Computed values

With r2SCAN, we obtain for a neutral vacancy on the Ba sublattice (6-fold site) in Ba2Cd2Sb3 (#12) (28 atoms per supercell) a mean outward NN displacement Δr around the defect of -0.022 Å and a maximum host-atom displacement of 0.158 Å.
With HSE06+D3(BJ), we obtain for an ultrathin sheet of Ti2SbTe2 (#166) (1L) a calculated band-gap energy of 0.00 eV.
Experiment gives undoped Si3N4 (amorphous) a band gap of 5.0 eV (298 K). With r2SCAN, we obtain for C substituting for N in willemite-II Si3N4 (I-43d) (1 in 16) a calculated maximum bandgap in the neighbourhood of the Fermi energy of 2.409 eV and a calculated HOMO-LUMO gap of 1.685 eV.
With LDA, we obtain for Y4N2SSe2 (#12) (remark: doubtful: it includes the strain energy of another functional's geometry) a ΔE_f of -2.24 eV atom⁻¹.
Calculations on IrCo2Ni (P-6m2) with r²SCAN+rVV10 yield a magnetization M of 1.31 μB/atom.
With PBEsol, we obtain for the (001) surface of BiGaO3 (#62) (film 10.8 angstroms in thickness) (remark: doubtful: the cells may differ in a second way, such as a distortion that only some of them made, so their differences needn't come from the stated change) an electron affinity of 2.49 eV.
Calculations on YZn2Al2 (#139) with HSE06 yield a D(E) averaged from about 0.4 eV below to about 0.4 eV above E_F of 0.224 states/eV per atom.
With r²SCAN+SOC, we obtain for a neutral Rh vacancy (next to 3 Cu and 9 Rh) in Rh3Cu (P-6m2) (36-atom cell) (remark: doubtful: the average over energy may be far from the value at the Fermi level itself, and can even change the other way) a D(E) averaged from about 0.4 eV below to about 0.4 eV above E_F of 1.411 states/eV per atom.
Calculations on MnIr2Co (#119) with TM yield a D(E) averaged from about 0.2 eV below to about 0.2 eV above E_F of 0.894 states/eV per atom, a mean Fermi speed of 3.488 10⁵ m/s, a spin polarisation in the vicinity of the Fermi level of 26.23 % and a largest single-site spin moment (m_max) of 2.502 Bohr magnetons.
With HSE06, we obtain for a neutral vacancy on the Mg sublattice in Mg2Cr3GaS8 (#166) (28 atoms per supercell) (remark: not the ground state) a calculated maximum bandgap in the neighbourhood of the Fermi energy of 0.851 eV, a calculated HOMO-LUMO gap of 0.174 eV, a net μ_spin per cell of 16 Bohr magnetons and a largest single-site spin moment (m_max) of 3.058 Bohr magnetons.
Calculations on the (10-10) surface of PdNiGe (P-62m) (16.1 Å film) with r²SCAN+rVV10 yield a D(E) averaged from about 0.2 eV below to about 0.2 eV above E_F of 0.342 states/eV per atom.
Calculations on the (010) surface of ScAgTe2O8 (#65) (film 3.6 angstroms in thickness) with HSEsol yield a calculated band-gap energy of 1.21 eV.
Calculations on the (110) surface of Ti5MnRh4 (#123) (film 6.3 angstroms in thickness) with r2SCAN (remark: doubtful) yield a surface energy per unit area of 1.94 J/m2.
With HSE12, we obtain for an Ir dopant on a Pt site in Mg6Rh2Pt (#164) (1/4 substitution) a D(E) averaged from about 0.4 eV below to about 0.4 eV above E_F of 0.197 states/eV per atom.
With HSE06, we obtain for Sc2Se (Pnma) a calculated band-gap energy of 0.00 eV.
Calculations on a neutral vacancy on the Ta sublattice (site 2 of 2) in ordered Ta0.5Nb0.5N (#189) (36-atom supercell, referenced to the pure elements) with PBEsol yield an energy of formation of 3.71 eV.